With r2SCAN and r2SCAN+rVV10, we obtain for In3SbS6 [P21/m, no. 11] (remark: has imaginary modes) an ε_∞ of 8.41, a n of 2.90, a birefringence Δn of 0.474, a sub-gap reflectivity R of 0.237, an electronic part of the polarisability (α_el) of 39.0 Å³ per formula unit and a maximum polar-mode LO frequency ω_LO of 360 cm⁻¹. With r²SCAN, we obtain for Nd3Si2S8Br [C2/c, no. 15] an ε_∞ of 5.68, an ε_0 − ε_∞ of 8.14, a n of 2.38, a birefringence Δn of 0.064, a sub-gap reflectivity R of 0.167 and an electronic part of the polarisability (α_el) of 48.1 Å³ per formula unit. Calculations on batisite (Na2BaTi2Si4O14) [Ima2, no. 46] with HSE yield an ε_∞ of 2.96, a n of 1.72, a birefringence Δn of 0.042, a sub-gap reflectivity R of 0.070 and an electronic part of the polarisability (α_el) of 27.7 Å³ per formula unit. In experiments on Na2BaTi2Si4O14 (Ima2), the refractive index is 1.732 (batisite, at 589 nm, middle principal value). With HSE, we obtain for SrCo2(AsO4)2 [P-1] an ε_∞ of 3.22, a n of 1.79, a birefringence Δn of 0.058, a sub-gap reflectivity R of 0.081 and an electronic part of the polarisability (α_el) of 17.0 Å³ per formula unit. With HSE, we obtain for vanadium mononitride [I41md, no. 109] an ε_∞ of 31.0, a n of 5.56, a birefringence Δn of 0.200, a sub-gap reflectivity R of 0.483 and an electronic part of the polarisability (α_el) of 3.68 Å³ per formula unit. Calculations on La3O3S [R-3, no. 148] with HSE yield an ε_∞ of 6.26, a n of 2.50, a birefringence Δn of 0.116, a sub-gap reflectivity R of 0.184 and an electronic part of the polarisability (α_el) of 22.5 Å³ per formula unit. With r2SCAN+U and HSE06, we obtain for Fe2WO6 [Pbcn] an ε_∞ of 6.13, an ε_0 − ε_∞ of 34.1, a n of 2.48, a birefringence Δn of 0.112, a sub-gap reflectivity R of 0.180 and an electronic part of the polarisability (α_el) of 14.4 Å³ per formula unit. Calculations on strontium magnesium molybdenum nitride (SrMg2MoN4) [Pmn21, no. 31] with HSE yield an ε_∞ of 4.81, a n of 2.19, a birefringence Δn of 0.038, a sub-gap reflectivity R of 0.140 and an electronic part of the polarisability (α_el) of 15.6 Å³ per formula unit. With HSE, we obtain for barium copper sulfide (Ba2Cu2S3) [C2/m, no. 12] an ε_∞ of 5.28, a n of 2.30, a birefringence Δn of 0.276, a sub-gap reflectivity R of 0.155 and an electronic part of the polarisability (α_el) of 24.9 Å³ per formula unit. With r2SCAN and r2SCAN+rVV10, we obtain for cadmium antimonide (CdSb2) [I4122, no. 98] an ε_∞ of 18.4, an ε_0 − ε_∞ of 8.08, a n of 4.29, a birefringence Δn of 0.179, a sub-gap reflectivity R of 0.387 and an electronic part of the polarisability (α_el) of 19.2 Å³ per formula unit. Calculations on Ag5(BF4)2F4 [P-1, no. 2] with r2SCAN and HSE06 yield an ε_∞ of 2.72, an ε_0 − ε_∞ of 3.93, a n of 1.65, a birefringence Δn of 0.142, a sub-gap reflectivity R of 0.060 and an electronic part of the polarisability (α_el) of 21.7 Å³ per formula unit. Calculations on praseodymium yttrium sulfide (PrY3S6) [P21/m, no. 11] with HSE yield an ε_∞ of 5.95, a n of 2.44, a birefringence Δn of 0.041, a sub-gap reflectivity R of 0.175 and an electronic part of the polarisability (α_el) of 35.6 Å³ per formula unit.